Computed values

harmonic transition-state theory on r2SCAN+rVV10//rev-vdW-DF2 run on the reaction Ru(CH2CHCH2)2(cod)* → Ru(cyclo[CCH2CH2CHCHCH2CH2CH])(CH2CHCH2)2* + H* on Ru(0001) precovered with 7.5 O per nm², 1.59 nm² cell, cod: 1,5-cyclooctadiene (remark: the same calculation in rev-vdW-DF2 missed its lab check on clean surfaces' barriers; the barrier may be too high, as the path starts above the reactants' lowest state; may be too fast, as any rise to the separated fragments isn't counted) finished: log10(k_f/s⁻¹) at 200 °C = -0.9, log10(k_f/s⁻¹) at 300 °C = 1.4, log10(k_f/s⁻¹) at 400 °C = 3.1
harmonic transition-state theory on RPBE//rev-vdW-DF2 run on bond-breaking step H₂O* → OH* + H* on fluorine-precovered rhodium (111), 11.9 F nm⁻², 1.01 nm² cell finished: log10(k_f/s⁻¹) at 200 °C = -12.1, log10(k_f/s⁻¹) at 300 °C = -7.6, log10(k_f/s⁻¹) at 400 °C = -4.5, base-10 logarithm of the per-site reverse rate constant in s⁻¹ at 300 °C and unit coverages = 10.1, log10 of the reactive sticking coefficient at 300 °C, neglecting site blocking by the layer = -18.2
harmonic transition-state theory on rev-vdW-DF2 run on reaction MoCp(CO)2(NO)* → Mo(cyclo[CCHCHCHCH])(CO)2(NO)* + H* on Mo(321) precovered with 6.6 CO per nm², 1.67 nm² cell (remark: this method missed its lab check on clean surfaces' barriers; may be too fast, as any rise to the separated fragments isn't counted) finished: log10(k_f/s⁻¹) at 200 °C = -5.0, log10(k_f/s⁻¹) at 300 °C = -1.9, log10(k_f/s⁻¹) at 400 °C = 0.2, log10 of the reactive sticking coefficient at 300 °C, neglecting site blocking by the layer = 0.0
harmonic transition-state theory on rev-vdW-DF2 run on reaction Ir(MeCp)(chd)* → Ir(chd)* + (MeCp)* on Ir(211), chd: 1,3-cyclohexadiene (remark: this method missed its lab check on barriers; an adsorbate's ring lies on the surface, and has nearly left its metal) finished: log10(k_f/s⁻¹) at 200 °C = 3.9, log10(k_f/s⁻¹) at 300 °C = 5.5, log10(k_f/s⁻¹) at 400 °C = 6.6